Simulation summary

| formula | space group | case | functional | remark | threshold defect concentration (10% decrease in lattice thermal conductivity κ_lat, 300 K) [per cm³] | threshold defect concentration (50% decrease in lattice thermal conductivity κ_lat, 300 K) [per cm³] |
|---|---|---|---|---|---|---|
| 4H-silicon carbide | P63mc, hexagonal | Fe in an interstitial position, 4H polytype, +2 charge state, free-carrier scattering neglected, directionally averaged | PBEsol (partly with r²SCAN force constants) + T-matrix and Boltzmann transport | the same calculation in r2SCAN missed its lab check on dopants that give free carriers; the defect's scattering is probably a little low | 6.7e+18 | 9.4e+19 |